formula, space group, method, net magnetic moment μ [Bohr magnetons per atom]
HfTaV2S8, P2/m, r²SCAN+D3(BJ), 0.24